Calculated properties

Crystal	Space group	Theory	Remark	Energy of mixing from HfZrO4 and ZrSnO4 in the I41/a structure [meV/atom]
HfZr2SnO8	I-4, No. 82	PBEsol	doubtful: the cell and its end members may not have kept one structure	-0.294